First-principles data

| Crystal | Symmetry | System | Theory | Remark | Result |
|---|---|---|---|---|---|
| MnSn2NbO8 | Cmmm | - | r2SCAN+U | has imaginary modes | most negative phonon frequency -347 1/cm; max. phonon frequency 826 1/cm |
| Ba3Gd4O9 | R3 | - | DFT-r2SCAN | - | percentage change in lattice constant a for a volume change of 1% 0.31; Δc/c (%) per 1% ΔV/V 0.37 |
| Cs3GdSb2O6 | P-3m1 | at 300 K | DFT-r2SCAN | - | frequency at 50% cumulative lattice thermal conductivity for 100 nm grains 42 1/cm; frequency at 90% cumulative lattice thermal conductivity for 100 nm grains 184 1/cm |
| Al4GeS7 | Pmn21 | conduction electrons | r2SCAN + SOC | - | S (600 K, doping 1e+18 cm⁻³) -689 μV K⁻¹; S (600 K, doping 1e+19 cm⁻³) -491 μV K⁻¹; S (600 K, doping 1e+20 cm⁻³) -297 μV K⁻¹; S (600 K, doping 1e+21 cm⁻³) -124 μV K⁻¹ |